Ca/Mo co-substituted Pca2₁ ZrO₂ (Ca on 6.25% of cation sites, Mo on 6.25% of cation sites), stress-free, Zr₂₈Ca₂Mo₂O₆₄ SQS supercell, one configuration
functional: r²SCAN+rVV10
Ca effective coordination number: 6.7
average bond length of Ca: 2.301 angstrom
Zr effective coordination number: 6.6
average bond length of Zr: 2.141 angstrom
Mo effective coordination number: 5.9
average bond length of Mo: 1.953 angstrom